Simulation summary

the Ga_Si substitutional defect near the SiO2/GaN interface, polar-face model (5.7 Å into the amorphous SiO2 from interface 2, the N face, (000-1), of GaN against SiO2, at a site bonded to 4 O, Fermi level at the VBM of GaN, against α-Ga and Si) was studied in DFT-r2SCAN (remark: one site in one model; not checked against measurements), where its formation energy (charge 0) equals 5.62 eV and its formation energy (charge -1) equals 5.81 eV.
Within DFT-r2SCAN, interstitial H near the interfaces of Hf0.5Zr0.5O2 over SiO2 on Si(001) (1.3 Å into the amorphous SiO2 from interface 1, the upper (001) face of Si against SiO2, bonded to 1 Si at charge +1, bonded to 1 Si at charge -1, Fermi level at the VBM of Si, against H2 molecules) (remark: one site in one model; not converged with the cell's size; its depth differs with its charge; not checked against measurements) is found to have a formation energy (charge -1) of 1.40 eV.
amorphous gallium zinc oxide (2:1 Ga:Zn) with one O replaced by N (O site originally coordinated by two Ga (1.82, 1.95 Å) and one Zn (1.98 Å), Fermi level at the CBM, referenced to ½N2 and ½O2) was studied in DD-PBE0 (remark: a learned potential made the glass; not checked against measurements, and a related check on crystals missed; one site in one model), where its formation energy (charge +1) equals 5.93 eV and its formation energy (charge -1) equals 3.01 eV.
amorphous indium gallium oxide (3:1 In:Ga) with one O replaced by F (n-type limit (E_F at the CBM), chemical potentials set by ½F2 and ½O2, original first shell of the O site: Ga at 1.85 Å, In at 2.17, 2.31 and 2.32 Å) was studied in HISS (remark: a learned potential made the glass; not checked against measurements; one site in one model), where its formation energy (charge +1) equals -0.39 eV.
Within DFT-r2SCAN, near-interface V_N, Si3N4 on the polar faces of GaN (a-Si3N4/GaN(000-1) N-face, interface 2, 2.2 Å into the a-Si3N4, site bonded to 3 Si, E_F = E_VBM(GaN), N2 molecule reference) (remark: one site in one model; not checked against measurements) is found to have a formation energy (charge 0) of 2.32 eV and a formation energy (charge -1) of 5.67 eV.
Within RPBE//rev-vdW-DF2, C2H5 adsorbed on the Al-terminated NiAl(100) surface (remark: the same calculation in rev-vdW-DF2 missed its lab check) is found to have a formation energy (against CH4(g) and H2(g)) of 1.00 eV.
Within optB88-vdW//rev-vdW-DF2, RuF adsorbed on Ru/Si-terminated CsCl-type RuSi(110) precovered with 14.4 Ru per nm² (supercell area of 0.97 nm²) (remark: the same calculation in rev-vdW-DF2 missed its lab check on clean surfaces; the surface itself rearranges; the program warned about an electronic state) is found to have a formation energy (against Ru(s), HF(g) and H2(g)) of -1.20 eV and a change in adsorption energy from the clean surface (positive if weaker) of -1.94 eV.
Within HISS, interstitial O near the interface of amorphous HfO2 on amorphous InGa3Zn2O8 (0.0 Å into the amorphous HfO2 from interface 2, bonded to 2 O at charge +2, bonded to 2 Hf + 1 In + 1 Zn at charge -2, Fermi level at the VBM of amorphous InGa3Zn2O8, against O2 molecules) (remark: one site in one model; the defect moves or rebonds away from this site; not checked against measurements) is found to have a formation energy (charge 0) of 0.50 eV.
the SiH2Cl adsorbate on a tetragonal WSi2(112) slab with Si termination and a pre-existing W adlayer of 18.5 atoms nm⁻² (supercell area of 1.24 nm²) was studied in RPBE//rev-vdW-DF2 (remark: the same calculation in rev-vdW-DF2 missed its lab check on clean surfaces; an adsorbed state may be short-lived; the layer is metastable), where its formation energy (against SiH4(g), HCl(g) and H2(g)) equals -3.09 eV and its change in adsorption energy from the clean surface (positive if weaker) equals -1.89 eV.
Within DFT-r2SCAN, the H interstitial near the SiO2/Si(001) interface (model 3) (d = 1.3 Å from interface 1 into the a-SiO2, q = +1: bonded to 1 Si, q = -1: bonded to 1 Si, Fermi level at the valence-band maximum of Si, relative to H2 molecules) (remark: one site in one model; its rebonding leaves an atom further out short of a bond; not checked against measurements) is found to have a formation energy (charge -1) of 1.82 eV.
the C(CH3)CH2CH2CH2CH2 ring adsorbed on Ir(100) was studied in optB88-vdW//rev-vdW-DF2 (remark: the same calculation in rev-vdW-DF2 missed its lab check), where its formation energy (against CH4(g) and H2(g)) equals 3.55 eV.
CHC adsorbed on the Rh(111) surface precovered with 6.0 × 10^14 N atoms/cm² (supercell area of 1.01 nm²) was studied in rev-vdW-DF2 (remark: this method missed its lab check on clean surfaces; the layer has a lower arrangement that the search missed), where its formation energy (against CH4(g) and H2(g)) equals 3.29 eV and its change in adsorption energy from the clean surface (positive if weaker) equals 0.85 eV.
an oxygen vacancy (V_O) in the vicinity of the β-Ga2O3(-201)/amorphous Al2O3 interface (3.4 Å into the amorphous Al2O3 from interface 1, at a site bonded to 3 Al, Fermi level at the VBM of β-Ga2O3, against O2 molecules) was studied in DFT-r2SCAN (remark: one site in one model; a lower structure may be missing; not checked against measurements), where its formation energy (charge +2) equals -0.30 eV.
SiH2CH3 on Si-terminated Mo3Si(110) with 5.9 I atoms per nm² preadsorbed (supercell area of 1.35 nm²) was studied in rev-vdW-DF2 (remark: this method missed its lab check on clean surfaces), where its formation energy (against CH4(g), SiH4(g) and H2(g)) equals 0.28 eV and its change in adsorption energy from the clean surface (positive if weaker) equals 1.36 eV.
Within DD-PBE0, F interstitial in amorphous In-Ga-Zn-O (In:Ga:Zn = 1:4:1) (site where it relaxes to a fluoride ion in the -1 charge state, F coordinated to Ga (1.83 Å) and Zn (2.46 Å), Fermi level at the CBM, relative to ½F2) (remark: a learned potential made the glass; not checked against measurements; one site in one model) is found to have a formation energy (charge -1) of -4.50 eV.
O_i near the a-Al2O3/bixbyite In2O3(001) interface (2.7 Å into the amorphous Al2O3 from interface 2, bonded to 1 Al + 1 In + 1 O at charge +2, bonded to 2 Al + 2 In at charge -2, Fermi level at the VBM of bixbyite In2O3, against O2 molecules) was studied in DFT-HSE06 (remark: one site in one model; its depth differs with its charge; not checked against measurements), where its formation energy (charge +1) equals -0.17 eV.